Calculated properties

formula & space group & case & functional & remark & result \\
\hline
Li-Pd-Ga compound LiPdGa2 & No. 225 & cell and coordinates from the r²SCAN meta-GGA & LAK & - & resistivity–mean free path product, constant-λ approximation 11.3 ×10⁻¹⁶ Ω m² \\
a-InGaZnO4 & - & O atom (of a hydroxyl; neighbours In at 2.10 Å (which has 5 O), Ga at 2.22 Å (5 O), In at 2.28 Å (7 O); H at 1.011 Å; 1.01 Å from the defect) at interstitial H (charge -1; as a hydroxyl; nearest metals In at 2.4 Å, Zn at 2.5 Å, Ga at 2.6 Å, Zn at 2.9 Å and In at 3.0 Å) & r2SCAN meta-GGA & not checked against measurements; a learned potential made the glass; the structure isn't a minimum in HSE06; it may ionize in a larger cell; metals trap two of the electrons, and in HSE06 such forms are almost never as stable as charge +1; without the cell's charged background, about 0.2 eV higher per unit of positive charge; with the core hole its sign may differ & initial-state ΔBE(O 1s) vs. the O mean in the defect-free film 0.28 eV; initial-state oxygen 1s core-electron binding energy minus that of the same atom without the defect 0.80 eV \\
amorphous In-Ga-Zn-O (In:Ga:Zn = 2:1:1) & - & O atom (bonded to 1 In, 1 Ga and 2 Zn; 3.26 Å from the defect) at an O vacancy (charge +2; the missing O was bonded to 3 In and 1 Zn; nearest metals In at 2.4 Å, Zn at 2.5 Å, In at 2.6 Å, In at 2.6 Å and In at 3.4 Å) & LAK on r2SCAN geometries & such values missed their lab check; a learned potential made the glass & C_Q(¹⁷O) 2.16 MHz \\
diamond cubic elemental silicon & No. 227 & Cl interstitial defect neighboring a substitutional S atom, charge 0, spin 1/2, about Cs symmetry, nucleus: Si with 4 Si at 2.34 to 2.36 Å, 3.44 Å from the atom with the most spin, mean of 2 alike & PBEsol on HSE06 geometries & - & local spin population from Voronoi analysis 0.020 electrons \\
magnesium monoxide & No. 225 & As diffusing interstitially, path: the lowest for long-range travel, charge +3 & DFT (PBEsol) & not checked against measurements & migration barrier 1.67 eV; ΔVm (> 0 if the migration barrier rises under compression) 4.2 Å^3; dE_m/dε for in-plane biaxial strain, (001) plane (ε > 0 in tension, min. over orientations) -258 meV/%; dE_m/dε for in-plane biaxial strain, (001) plane (ε > 0 in tension, max. over orientations) 44 meV/%; smallest signed change in migration barrier per unit tensile strain over all orientations, uniaxial stress along [110] -151 meV/%; maximum strain derivative of the migration barrier over orientations, uniaxial stress along [110] (tensile strain positive) 21 meV/% \\
isolated neutral Cr–Br diatomic system & - & lowest state identified, atoms colliding head-on, vs. initial relative kinetic energy & scalar-relativistic PBE0 & not checked against measurements & classical turning point at 1000 eV 0.555 Å; classical turning point at 3000 eV 0.387 Å \\
interstitial C in a TiN(001)/m-HfO2(010)/TiN(001) stack & - & 2.1 Å from the outermost atomic plane of the electrode at interface 1, 9.4×10¹³ cm⁻² & r2SCAN meta-GGA & one site in one model; the defect moves or rebonds away from this site; includes another atom's leaving its site; includes a wider rearrangement of the stack; not checked against measurements & formation energy at the electrode's Fermi level (against graphite) -0.82 eV \\
formation of CH2C* and adsorbed atomic carbon from CH2CC* on Ru/Si-terminated RuSi(110) (structure type CsCl) & - & - & r2SCAN+rVV10//rev-vdW-DF2 & not checked against measurements & energy of reaction with all species adsorbed separately -0.04 eV \\
octafluorocyclobutane adsorbed on amorphous SiO2 with 4.1 OH per nm² & - & associative (non-dissociative) adsorption at 0.69 nm⁻² & r2SCAN+rVV10 & one small patch, and a learned potential made the glass; the surface is metastable, as it has a lower form & Bader charge on the adsorbate (net, positive for electron loss) -0.03 e; change in vacuum level on adsorption -0.03 eV \\
surface reaction SiH4_ads → SiH3_ads + H_ads on NiSi(111), Ni/Si termination & - & - & harmonic transition-state theory on r2SCAN+rVV10//rev-vdW-DF2 & the same calculation in rev-vdW-DF2 missed its lab check on barriers; the saddle is mainly another motion than the bond's breaking & log10 kf(200 °C) in s⁻¹ 9.8; log10 kf(300 °C) in s⁻¹ 10.1; log10 kf(400 °C) in s⁻¹ 10.3; log10(k_rev/s⁻¹) at 300 °C, per site at unit coverages -1.3; log10 of the reactive sticking probability at 300 °C -1.5 \\
h-boron nitride & No. 194 & H interstitial defect neighboring a H interstitial defect, at the measured lattice, charge -1, spin 1/2, about C2h symmetry, nucleus: N with 3 B at 1.43 to 1.50 Å, 2.14 Å from the atom with the most spin, mean of 2 alike & HSE06 hybrid DFT & this charge is never the stable one & ¹⁴N principal hyperfine coupling constant (smallest in magnitude) 1.03 MHz; ¹⁴N A-tensor eigenvalue of intermediate magnitude -1.44 MHz; largest-magnitude principal component of the nitrogen-14 hyperfine interaction -1.67 MHz; core spin-polarisation contribution to the ¹⁴N Fermi contact term -0.29 MHz \\
cadmium(II) telluride & No. 216 & (111) intrinsic stacking fault, n = 10×10²⁰ cm⁻³ & PBEsol on r2SCAN geometries & not checked against measurements & planar fault energy 22.8 mJ/m² \\